First-principles data

At the DFT (r2SCAN) level, rhombohedral Si4BC4P in No. 160 shows a ΔEf of -0.27 eV/atom.

According to DFT (r2SCAN), LiO2 in Cccm has a ΔEf of -0.94 eV/atom.

According to DFT (r2SCAN), monoclinic Rb7Th2Se9 in No. 10 has a ΔEf of -1.57 eV/atom.

According to r²SCAN+rVV10, cubic Ba2AgP in No. 225 has a ΔEf of -0.79 eV/atom.